1. SnCuAg, (001)-oriented film, ~13 Å thick: r2SCAN density of states within about 0.2 eV of the Fermi level 0.448 states/eV per atom
2. ZrTe<sub>2</sub> (zirconium ditelluride) [P-3m1, trigonal]: PBE+D3(BJ) density of states within about 0.2 eV of the Fermi level 0.336 states/eV per atom, mean Fermi velocity 5.426 10⁵ m/s
3. IrTiSi<sub>2</sub>(001) surface [P2<sub>1</sub>/m, monoclinic], film thickness 18.1 Å: WC density of states within about 0.2 eV of the Fermi level 0.538 states/eV per atom
4. Sn<sub>6</sub>CuAu<sub>5</sub>(10-10) surface [P-3m1, trigonal], film thickness 11.4 Å: optB88-vdW density of states within about 0.2 eV of the Fermi level 0.514 states/eV per atom
5. Pd<sub>4</sub>S (tetrapalladium sulfide) [P-42<sub>1</sub>c, tetragonal], (100) surface, film thickness 5.1 Å: PBEsol density of states within about 0.2 eV of the Fermi level 1.025 states/eV per atom
6. HfTiGeSi3 [C2]: PBE density of states within about 0.2 eV of the Fermi level 0.330 states/eV per atom
7. fluorite-type ScH2 [Fm-3m], (110) surface, 6.7 Å film: LDA density of states within about 0.2 eV of the Fermi level 0.294 states/eV per atom
8. Cr<sub>2</sub>SbTe(11-20) surface [P-6m2, hexagonal], film thickness 8.0 Å: PBEsol density of states within about 0.2 eV of the Fermi level 0.577 states/eV per atom, spin polarisation near the Fermi level 19.10 %, largest spin moment on one atom 3.294 μB
9. rhombohedral antimony(11-20) surface, film thickness 8.7 Å: r2SCAN (remark: doubtful) density of states within about 0.2 eV of the Fermi level 0.148 states/eV per atom
10. B2 FeRh [Pm-3m], (110) surface, 6.4 Å film: optB88-vdW density of states within about 0.2 eV of the Fermi level 0.865 states/eV per atom, spin polarisation near the Fermi level -51.83 %, largest spin moment on one atom 3.289 μB
11. CoHfSi(110) surface [F-43m, cubic], film thickness 10.2 Å: PBE density of states within about 0.2 eV of the Fermi level 0.872 states/eV per atom, largest spin moment on one atom 0.000 μB
12. NiCo(11-20) surface [R-3m, rhombohedral], film thickness 7.3 Å: r²SCAN+rVV10 density of states within about 0.2 eV of the Fermi level 1.006 states/eV per atom, largest spin moment on one atom 2.050 μB